When Ir<sub>8</sub>Fe (space group #139) ((001) biaxial strain, ε = +1%) is calculated with r²SCAN (remark: doubtful), the energy relative to the unstrained cell is 4.896 meV/atom.
We ran HSE06 on GaNi<sub>5</sub>As (space group #123) (using the Ni<sub>5</sub>MgAs cell parameters) and found that its calculated band gap is 0.00 eV.
We ran HSE06+D3(BJ) on InSbSe<sub>4</sub> (space group #1) (remark: doubtful: it includes the strain energy of another functional's geometry) and found that its energy relative to the P2/m order is -26.83 meV/atom.
When MgGeS<sub>3</sub> (space group #15) is calculated with SCAN, the mean electron effective mass is 0.37 electron masses.
When In3BNAs3 (space group Cm) is calculated with r²SCAN, the density is 5.736 g/cm³, the mean distance to the nearest neighbour is 2.144 Å, the lattice constant a is 12.84 Å, the lattice constant b is 3.920 Å, the lattice constant c is 6.900 Å and the β of the conventional cell is 97.88 °.
When Pt<sub>2</sub>FeTa (space group #139) (uud spin arrangement) is calculated with LDA, the net magnetic moment is 0.16 μB per atom.
When ordered Ba<sub>0.5</sub>Sr<sub>0.5</sub>O<sub>2</sub> (space group #12) is calculated with SevenNet-0 (machine-learned potential), the bulk modulus is 55 GPa.
We ran LDA on 4H-GeC (space group P63mc) and found that its hole mass (harmonic mean over directions) is 0.461 m_e.
We ran PBEsol on Li2KAsI6 (space group R-3) and found that its density is 3.945 g/cm³, its mean distance to the nearest neighbour is 2.935 Å, its lattice constant a is 7.218 Å, its lattice constant c is 24.88 Å and its mean distance from the K site to its 6 nearest neighbours is 3.521 Å.
We ran r²SCAN on In<sub>2</sub>AgCuNi<sub>2</sub> (space group #38) and found that its formation energy is 0.00 eV per atom.
We ran HSE06 on SrPbPBr (space group #160) and found that its calculated smallest direct gap is 1.992 eV and its median energy of the optical transitions is 4.815 eV.
We ran r²SCAN on γ-Ni<sub>3</sub>Mo (ε<sub>biax</sub> = +2.4% in the (001) plane, all other strains zero) and found that its density of states within about 0.2 eV of the Fermi level is 0.806 states/eV per atom, its energy relative to the unstrained cell is 22.55 meV/atom and its mean in-plane stress, positive in tension is 12.26 GPa.
We ran PET-OMat-S (machine-learned potential) on AlGaBSb<sub>3</sub> (space group #9) (71% unlike-species pairs, P1 ordering) and found that its longitudinal speed of sound in a polycrystal is 4.539 km/s, its transverse speed of sound in a polycrystal is 2.643 km/s and its elastic Debye temperature is 295.9 K.
We ran PBEsol on Fe7Pd9 (space group I4/mmm) (+1% biaxial strain in the (110) plane) (remark: not the ground state) and found that its lattice constant a is 7.733 Å, its lattice constant c is 7.262 Å, its density is 10.32 g/cm³, its mean distance to the nearest neighbour is 2.605 Å, its shortest distance from Pd to its first shell of neighbours is 2.587 Å and its longest distance from Pd to its first shell of neighbours is 2.797 Å.
We ran PBEsol on Mn<sub>2</sub>Lu<sub>2</sub>O<sub>3</sub>Se<sub>2</sub> (space group #139) (remark: not the ground state) and found that its density is 8.231 g/cm³, its mean distance to the nearest neighbour is 2.208 Å, its lattice constant a is 3.824 Å, its lattice constant c is 18.37 Å and its mean distance from the Mn site to its 2 nearest neighbours is 1.912 Å.
When Cu<sub>5</sub>NiRh<sub>4</sub> (space group #156) is calculated with PBEsol, the calculated band gap is 0.00 eV.